Calculated properties

Formula, Space group, Case, Functional, Remark, Result
clean C54 TiSi2(001) surface, -, "surface Ti atom (bonded to 8 Si, and to Cl of the adsorbate; 0.1 Å above the adsorbate-free surface's top heavy atom; one of 2 alike) beside reacted Cl2 (split into 2 × Cl (on Ti)), adsorbed at an areal density of 0.64/nm²", PBEsol ΔSCF on r²SCAN+rVV10 geometries, "its lab check passed, but had no case like this; the thin slab distorts; the surface is metastable, as it has a lower form; other products may be lower", ΔE_B(Ti 2p3/2) relative to the substrate line 0.87 eV
D019 MoIr3, -, relaxed using the r2SCAN functional, r²SCAN + Boltzmann transport with a constant relaxation time, this method missed its lab check on Hall coefficients for a constant mean free path; a component's sign depends on the scattering that is assumed, "ordinary low-field Hall coefficient R_H for B ∥ a at 295 K (negative for electrons) 2.10 ×10⁻¹⁰ m³/C; normal Hall coefficient at 295 K in a weak magnetic field parallel to c (negative for n-type conduction) 4.01 ×10⁻¹⁰ m³/C; ordinary R_H at 295 K (low-field limit, directional average, negative if electron-like) 2.74 ×10⁻¹⁰ m³/C"
vacant Si site near the boundary between HfO2 and a Si(001) substrate, -, "1.7 Å into the Si from interface 1, the upper (001) face of Si against HfO2, at a site bonded to 4 Si, Fermi level at the VBM of Si, against Si", HSE06 hybrid DFT, one site in one model; includes a wider rearrangement of the stack; not converged with the cell's size; not checked against measurements, E_f (q = +2) 2.25 eV; E_f (q = +1) 2.30 eV
anatase TiO2 with 1 Be for Ti and 2 interstitial H in 16 formula units, -, "lowest arrangement found, stress-free, space group P1", r²SCAN+rVV10, not checked against measurements, average Ti bond length 1.944 Å; effective coordination number (ECN) of titanium 5.9; average Be bond length 1.545 Å; effective coordination number (ECN) of beryllium 3; average H bond length 0.983 Å; effective coordination number (ECN) of hydrogen 1
Co + NO dissociation channel of the isolated Co(NO) molecule, -, -, PBE0-D3(BJ)//ωB97X-D3(BJ), not checked against measurements; the double hybrid and the other functionals disagree; a ground state's spin is unsure; lacks the spin-orbit correction, dissociation energy at 0 K 1.31 eV
hydroxylated α-Al2O3(0001) with 15.3 bridging OH/nm², -, "reaction O-AlMe2* + O3 → O-AlMe(CH2-OOOH)* (oxidant's insertion; following O-H* + AlMe3 → O-AlMe2* + CH4; the grafted Al is bonded to one O and one OH of the surface), surface supercell of 1.37 nm²", r²SCAN+rVV10, not checked against measurements; a higher saddle may lie on the way; one determinant describes ozone poorly; other bonds change too, reverse activation energy 2.47 eV
CuAl, C2/m, "Ni_Cu, Wyckoff position 2a of Cu, monoclinic cell with β = 125°", r2SCAN meta-GGA, -, Ω_rel (supercell size: 240 sites) -2.3 Å^3; distance from the point-defect atom to the closest aluminum atom 2.44 Å; Bader charge of the Ni defect atom -1.89 e
the transition state of the gas-phase abstraction Ir(acac)(cod) + H → Ir(CH3C(O)CHC(CH2)O)(cod) + H2, -, "doublet path; acac: acetylacetonate, cod: 1,5-cyclooctadiene", ωB97X-D3(BJ), -, abs(ν_imag) 1498 cm-1; net Hirshfeld charge on the first reactant moiety 0.00 e; sum of atomic spin populations over the first reactant 0.54
substitutional Cl on the O site in amorphous In-Ga-O (In:Ga = 1:1), -, "charge +1, as a chloride ion, with Cl bonded to Ga at 2.46 Å, In at 2.50 Å, In at 2.93 Å", r2SCAN meta-GGA, a learned potential made the glass, "highest local vibrational mode frequency of the defect (harmonic, frozen host) 317 cm-1; net Bader charge of that chlorine atom -0.69 e"
ligand-exchange equilibrium [Sc(H2O)7]³⁺ + HO2⁻ ⇄ [Sc(HO2)(H2O)5]²⁺ + 2 H2O in aqueous medium, -, "ligand, in any protonation state: peroxide", ωB97M-V/SMD//B3LYP-D4 with no outer waters, this method missed its lab check; the method's mean absolute error on like measurements is 8.1 log units, log stability constant (log₁₀ K) at 25 °C 23.3; standard molar Gibbs energy of reaction at 25 °C -132.9 kJ mol⁻¹
amorphous Ta2O5 surface with an OH density of 4.7 nm⁻², -, "reaction O-H* + HfCl4 → O-HfCl3* + HCl at a full inhibitor layer of ethanol (bound by EtOH + OH* → C2H5O* + H2O; 4.7 per nm²), less one molecule per cell,, 1.27 nm² supercell, gas pressure 10 Pa", transition-state theory on r²SCAN+rVV10, not checked against measurements; one patch of a glass that a learned potential made; the slab has a lower form; with estimated vibrations, "common logarithm of the net per-site reaction rate in s⁻¹ at 150 °C, competition from other reactions ignored 4.2; common logarithm of the net per-site reaction rate in s⁻¹ at 250 °C, competition from other reactions ignored 4.1; common logarithm of the net per-site reaction rate in s⁻¹ at 350 °C, competition from other reactions ignored 4.1"
Al on the Si site at the (112)[1-10] symmetric tilt grain boundary in C11b WSi2, -, solute concentration at the boundary of 1 atom/0.82 nm², RPBE, not checked against measurements, "segregation energy at the most stable site, relative to a substitutional site in bulk WSi2 (negative = favorable segregation) -0.07 eV"